* Ca2SnPBr3 (space group P4/mmm): MACE-MPA-0 (machine-learned potential) atomic volume 30.2 Å³/atom
* GaIn4Sb4P (space group Imm2, No. 44): GGA-PBEsol atomic volume 31.3 Å³/atom
* HfZn2GeO6 (space group R3, No. 146): MACE-MPA-0+D3(BJ) (machine-learned potential) atomic volume 10.7 Å³/atom
* MgAg2La intermetallic (space group Fm-3m, No. 225): GGA-PBEsol atomic volume 22.7 Å³/atom